Experiment gives unstrained AlAs (F-43m) a smallest direct gap of 3.0 eV (298 K). wurtzite AlAs (P63mc) (on the lattice of GaAs) was studied in DFT-HSE06, where its calculated smallest direct gap equals 2.593 eV. Ru5Rh (C2/m) (+2.4% biaxial strain in (001), no Poisson relaxation) was studied in DFT-PBEsol, where its density of states within about 0.2 eV of the Fermi level equals 1.111 states/eV per atom, its energy relative to the unstrained cell equals 35.34 meV/atom and its mean in-plane stress, positive in tension equals 17.22 GPa. NaLaHf2O6 (Amm2) (at 2 gigapascals) was studied in DFT-PBE, where its hole mass (harmonic mean over directions) equals 1.436 m_e. Within DFT-PBE, Na2V2O3S3 (R3m) is found to have a volume of 15 Å³/atom.